Simulation summary

| formula | system | method | remark | log10 of the equilibrium fractional coverage by the intact molecule, ignoring reactions (250 °C) |
|---|---|---|---|---|
| non-crystalline Si3N4 with 4.3 surface NH2 and 4.3 surface NH per square nanometer | BCl3 adsorbed, surface cell area 1.16 nm², p = 10 Pa | transition-state theory on ωB97M-V//r²SCAN+rVV10 | not checked against measurements; includes a surface proton's move; one patch of a glass that a learned potential made; the slab has a lower form | 0.0 |
| methylated amorphous SiO2 with 2.8 Si-CH3/nm² and 1.4 OH/nm² (model of SiOCH) | bis(2,4-dimethylpentadienyl)ruthenium adsorbed, surface cell area 1.45 nm², p = 10 Pa | transition-state theory on HSE06-D3(BJ)//r²SCAN+rVV10 | not checked against measurements; one patch of a glass that a learned potential made; the slab may have a lower form | -5.4 |
| bare W(110) surface | bis(ethylcyclopentadienyl)ruthenium adsorbed on a full inhibitor layer of 3-hexyne (bound by hexyne → C6H9* + ½ H2; 3.4 per nm²), less one molecule per cell,, surface cell area 1.48 nm², p = 10 Pa | transition-state theory on optB88-vdW//r²SCAN+rVV10 | not checked against measurements; with estimated vibrations | -4.9 |
| bare Ru(0001) | acetic acid adsorbed, 1.01 nm² cell, gas at 10 Pa | transition-state theory on rev-vdW-DF2//r²SCAN+rVV10 | this method missed its lab check on desorption | -3.9 |
| a-HfO2 (6.7 OH/nm²) | bis(ethylcyclopentadienyl)ruthenium adsorbed on a full inhibitor layer of aniline (bound by aniline + OH* → C6H6N* + H2O; 4.2 per nm²), less one molecule per cell,, surface cell area 1.19 nm², p = 10 Pa | transition-state theory on optB88-vdW//r²SCAN+rVV10 | not checked against measurements; one patch of a glass that a learned potential made; with estimated vibrations | -5.6 |
| amorphous Al2O3 with 7.2 OH per nm² | bis(tert-butylimido)bis(dimethylamido)molybdenum adsorbed on a full inhibitor layer of butylphosphonic acid (bound by BuPO3H2 + OH* → PC4H10O3* + H2O; 5.4 per nm²), 1.11 nm² cell, gas at 10 Pa | transition-state theory on r²SCAN+rVV10 | not checked against measurements; crowded by its periodic images; one patch of a glass that a learned potential made; the reference layer relaxed to a lower form; the slab has a lower form; with estimated vibrations | -9.1 |